Computed values

## LiTiIrSn (F-43m, cubic)
DFT-PBEsol results
wavenumber of the lowest-lying optical phonon at the Brillouin zone centre (negative if imaginary): 171.9 cm⁻¹
average electronic part of the relative permittivity: 19.61
polarization-averaged long-wavelength refractive index: 4.429
birefringence (n_e − n_o): 0.000

## CsBeAs (P-6m2, hexagonal)
vdW-DF3-opt1 results
wavenumber of the lowest-lying optical phonon at the Brillouin zone centre (negative if imaginary): 71.73 cm⁻¹

## InPbTe (R-3m, rhombohedral)
rVV10 results
wavenumber of the lowest-lying optical phonon at the Brillouin zone centre (negative if imaginary): 14.43 cm⁻¹

## Sc3GaAlN5 (R3m), +3% uniaxial strain along [0001]
DFT (r2SCAN) results
wavenumber of the lowest-lying optical phonon at the Brillouin zone centre (negative if imaginary): 59.72 cm⁻¹
average electronic part of the relative permittivity: 5.867
polarization-averaged long-wavelength refractive index: 2.422
birefringence (n_e − n_o): -0.063

## Sc2B2O4SeS (Cm, monoclinic)
DFT-PBEsol results
wavenumber of the lowest-lying optical phonon at the Brillouin zone centre (negative if imaginary): 76.23 cm⁻¹
average electronic part of the relative permittivity: 5.161
polarization-averaged long-wavelength refractive index: 2.272

## Mg2STe (R3m, rhombohedral), +4.5% shear strain between [1-100] and [0001]
DFT (r2SCAN) results
wavenumber of the lowest-lying optical phonon at the Brillouin zone centre (negative if imaginary): 29.02 cm⁻¹
average electronic part of the relative permittivity: 4.505
polarization-averaged long-wavelength refractive index: 2.122

## AgHg2InSe4 (I-42m, tetragonal)
DFT (r2SCAN) results
wavenumber of the lowest-lying optical phonon at the Brillouin zone centre (negative if imaginary): 20.19 cm⁻¹

## Mg4P6Sb12S (I-43m, cubic)
DFT (r2SCAN) results
wavenumber of the lowest-lying optical phonon at the Brillouin zone centre (negative if imaginary): -54.07 cm⁻¹

## AlBN2 (Pmc2_1, orthorhombic), -1.2% biaxial strain in the (100) plane
DFT-PBEsol results
wavenumber of the lowest-lying optical phonon at the Brillouin zone centre (negative if imaginary): 252.6 cm⁻¹
κ_l,avg (300 K): 73.94 W/(m K)
isotopically pure lattice thermal conductivity κ_pure at 300 K, averaged over x, y and z: 75.08 W/(m K)

## RuZn2 (P4/mmm, tetragonal)
vdW-DF3-opt1 results
wavenumber of the lowest-lying optical phonon at the Brillouin zone centre (negative if imaginary): 71.34 cm⁻¹

## CaB2TiO6 (R-3c)
MACE-MPA-0 (machine-learned potential) results
wavenumber of the lowest-lying optical phonon at the Brillouin zone centre (negative if imaginary): 65.58 cm⁻¹

## In4NSb3 (Amm2)
DFT (r2SCAN) results
wavenumber of the lowest-lying optical phonon at the Brillouin zone centre (negative if imaginary): 30.65 cm⁻¹

## LuPd (Cmcm, orthorhombic)
DFT-PBEsol results
wavenumber of the lowest-lying optical phonon at the Brillouin zone centre (negative if imaginary): 86.33 cm⁻¹

## ThSiSe (I4/mmm, tetragonal)
PET-MAD-S 1.6 (machine-learned potential) results
wavenumber of the lowest-lying optical phonon at the Brillouin zone centre (negative if imaginary): -87.93 cm⁻¹

## B3As2Sb (P3m1, trigonal)
DFT (r2SCAN) results
wavenumber of the lowest-lying optical phonon at the Brillouin zone centre (negative if imaginary): 103.1 cm⁻¹
κ_l,avg (300 K): 337.8 W/(m K)
κ_lat ⊥ c at 300 K: 412.0 W/(m K)
phonon thermal conductivity along the c-axis at 300 K: 189.3 W/(m K)
isotopically pure lattice thermal conductivity κ_pure at 300 K, averaged over x, y and z: 415.1 W/(m K)

## AuSn (P-6m2, hexagonal)
PET-OMat-S (machine-learned potential) results
wavenumber of the lowest-lying optical phonon at the Brillouin zone centre (negative if imaginary): 62.97 cm⁻¹

## NaRa2O6Br (Fm-3m, cubic), -0.5% biaxial strain in the (001) plane
hybrid DFT (HSE06) results
wavenumber of the lowest-lying optical phonon at the Brillouin zone centre (negative if imaginary): 90.80 cm⁻¹

## zhangpeishanite (BaFCl), +2.4% shear strain between [001] and [110]
HSE12s results
wavenumber of the lowest-lying optical phonon at the Brillouin zone centre (negative if imaginary): 81.63 cm⁻¹

## Ti2TaAl3 (Cmmm, orthorhombic)
PET-OMat-S (machine-learned potential) results
wavenumber of the lowest-lying optical phonon at the Brillouin zone centre (negative if imaginary): 176.5 cm⁻¹

## Pt3GeSi2 (C222, orthorhombic)
HSE12s results
remark: doubtful
wavenumber of the lowest-lying optical phonon at the Brillouin zone centre (negative if imaginary): 56.58 cm⁻¹

## BeCd3Se2Te2 (Cmm2, orthorhombic)
PET-OMat-S (machine-learned potential) results
wavenumber of the lowest-lying optical phonon at the Brillouin zone centre (negative if imaginary): 36.70 cm⁻¹
κ_l,avg (300 K): 3.476 W/(m K)
isotopically pure lattice thermal conductivity κ_pure at 300 K, averaged over x, y and z: 3.537 W/(m K)

## Hf4GaPb (I422), on the lattice of Hf4AlPb
DFT-PBEsol results
wavenumber of the lowest-lying optical phonon at the Brillouin zone centre (negative if imaginary): 46.19 cm⁻¹

## AlHf2Ti (P4/mmm, tetragonal), on the lattice of HgHf2Ti
MACE-MPA-0 (machine-learned potential) results
wavenumber of the lowest-lying optical phonon at the Brillouin zone centre (negative if imaginary): 75.12 cm⁻¹

## SnSi3 (Imm2, orthorhombic), -1.6% uniaxial strain along [001]
DFT (r2SCAN) results
wavenumber of the lowest-lying optical phonon at the Brillouin zone centre (negative if imaginary): 51.01 cm⁻¹

## Ba2Ir2AgRhB4 (C222, orthorhombic)
DFT (r2SCAN) results
wavenumber of the lowest-lying optical phonon at the Brillouin zone centre (negative if imaginary): 72.39 cm⁻¹

## CaCd2Al2Se6 (P1, triclinic), on the lattice of CaMg2Al2Se6
DFT (r2SCAN) results
wavenumber of the lowest-lying optical phonon at the Brillouin zone centre (negative if imaginary): 40.63 cm⁻¹
average electronic part of the relative permittivity: 5.235
polarization-averaged long-wavelength refractive index: 2.288

## In2Al3PAs4 (I-4m2, tetragonal), at 4 GPa
DFT (r2SCAN) results
wavenumber of the lowest-lying optical phonon at the Brillouin zone centre (negative if imaginary): 48.07 cm⁻¹
average electronic part of the relative permittivity: 8.963
polarization-averaged long-wavelength refractive index: 2.994

## Bi3PS2 (Immm, orthorhombic)
hybrid DFT (HSE06) results
wavenumber of the lowest-lying optical phonon at the Brillouin zone centre (negative if imaginary): -47.95 cm⁻¹

## LaMn2O6 (P-31m, trigonal)
DFT-PBEsol results
wavenumber of the lowest-lying optical phonon at the Brillouin zone centre (negative if imaginary): 112.2 cm⁻¹

## In2GaN2As (P3m1), +3% shear strain between [1-100] and [11-20]
DFT (r2SCAN) results
wavenumber of the lowest-lying optical phonon at the Brillouin zone centre (negative if imaginary): 58.52 cm⁻¹

## Cs2GeCl5I (I4mm), +1.5% biaxial strain in the (110) plane
DFT-PBEsol results
wavenumber of the lowest-lying optical phonon at the Brillouin zone centre (negative if imaginary): 28.79 cm⁻¹

## Cd4HgS4Te (Imm2, orthorhombic), +2% biaxial strain in the (001) plane, other dimensions held
DFT (r2SCAN) results
wavenumber of the lowest-lying optical phonon at the Brillouin zone centre (negative if imaginary): 29.15 cm⁻¹